DFT results

Q: What does optB88-vdW//rev-vdW-DF2 give for the reaction Ru(cymene)(chd)* → Ru(cymene)* + chd* on Ru(10-15) precovered with 5.9 NH per nm² (1.69 nm² cell, chd: 1,3-cyclohexadiene, cymene: p-cymene) (remark: the same calculation in rev-vdW-DF2 missed its lab check on clean surfaces' barriers; the layer rearranges into a higher form than its reference, and a lower one may exist; the search may have missed a lower arrangement of the layer)?
A: The energy of the transition state relative to the gas-phase reactant is -2.22 eV and the energy of the transition state less that on the clean surface, both relative to the gas is 2.89 eV.

Q: What does optB88-vdW//rev-vdW-DF2 give for the reaction MoH2(EtCp)2* → MoH2(cyclo[C(CH2CH2)CHCHCHCH])(EtCp)* + H* on Mo(110) precovered with 1.7 (EtCp) per nm² (1.75 nm² cell) (remark: the same calculation in rev-vdW-DF2 missed its lab check on clean surfaces' barriers)?
A: The energy of the transition state relative to the gas-phase reactant is -2.56 eV and the energy of the transition state less that on the clean surface, both relative to the gas is 1.24 eV.